DFT-r2SCAN predicts that Al2Ge4O11 [P-1, triclinic] has an optical dielectric constant calculated with r2SCAN of 2.78.

DFT-r2SCAN gives Bi3InSe6 [R3m, rhombohedral] an optical dielectric constant calculated with r2SCAN of 13.88.